a mean-field microkinetic model on rev-vdW-DF2 (worse than guessing on published processes) run on thermal (plasma-free) ALD of Mo on Mo(111), Mo(CO)6 + CH3OH chemistry, doses: 10 Pa for 2 s then 100 Pa for 10 s, with 5 s purges (remark: this model missed its lab check; the model has no sink for the precursor's carbon, so any that stays limits growth; saturation is unsure, as dense layers rebuild the surface; unlimited, CVD-like growth from an endless supply of gas, with solid C favoured; the precursor alone deposits more if its residues can form a compound) finished: net Mo gain per ALD cycle at a substrate temperature of 300 °C = 4.1 atoms/nm²
a mean-field microkinetic model on optB88-vdW//rev-vdW-DF2 (worse than guessing on published processes) run on Mo5Si3-on-Mo5Si3(110) thermal ALD (Si termination, Mo(N(CH3)2)4 first, SiH3Cl second), doses: 10 Pa for 2 s then 100 Pa for 10 s, with 5 s purges (remark: this model missed its lab check; growth from the precursor alone may be false; the model has no sink for the precursor's carbon, so any that stays limits growth; saturation is unsure, as dense layers rebuild the surface; no growth of Mo5Si3, with solid C favoured; that may be false, as this functional puts deposition too far uphill) finished: net Mo gain per ALD cycle at a substrate temperature of 100 °C = 0.00 atoms/nm², net Si gain per ALD cycle at a substrate temperature of 100 °C = 0.00 atoms/nm²